First-principles data

| crystal | symmetry | system | method | remark | energy relative to the most stable adatom site on the terrace [eV] |
|---|---|---|---|---|---|
| copper | Fm3̄m | palladium as a solute on the (111) face, unreconstructed vicinal (332), close-packed B-type steps (triangular microfacet), terrace width 11.7 Å, one Pd per 7.6 Å of step length, Pd adatom at an hcp terrace site | DFT-PBEsol | not checked against measurements; on a coarse k-mesh | 0.01 |
| cobalt | Fm3̄m | silver as a solute on the (111) face, Ag adsorbed at a terrace fcc site, one atom every 7.3 Å along the step direction, unreconstructed stepped (332) surface with 11.3 Å wide terraces separated by close-packed, {111}-microfaceted B steps | DFT-PBEsol | not checked against measurements; on a coarse k-mesh | 0.00 |
| Rh | Fm-3m | solute Ag on the (111) surface, unreconstructed, with the B step (close-packed, with a triangular microfacet), on the vicinal (332) surface with terraces 12.3 Å wide, one Ag per 8.0 Å of step, with Ag as an adatom on the terrace, in an hcp hollow | DFT-PBEsol | not checked against measurements; on a coarse k-mesh | 0.03 |